- triclinic C16H14BrCuN2O (P-1): r2SCAN+rVV10 shifted to the HSE06 gap RI at 589 nm (vibration direction 32° from b) 1.70, refractive index at 589 nm for light polarized at 58° to a 2.13, RI at 589 nm (27° from the c axis) 3.43
- triclinic Ba7Nb3O15 (P1): r2SCAN shifted to the HSE06 gap RI at 589 nm (3° from the c axis) 2.04, RI at 589 nm (vibration direction 12° from b) 2.07, refractive index (589 nm, nearly ⊥ bc plane) 2.18
- orthorhombic BaHfS3 (Pnma): r2SCAN shifted to the HSE06 gap a-axis refractive index at 589 nm 2.64, refractive index n_b at 589 nm 2.86, index of refraction along c at a wavelength of 589 nm 2.67
- triclinic C6H16Cl4N2O4Pd (P-1): r2SCAN+rVV10 shifted to the HSE06 gap RI at 589 nm (37° from the c axis) 1.57, refractive index at 589 nm for light polarized at 44° to a 1.74, RI at 589 nm (vibration direction 41° from b) 1.77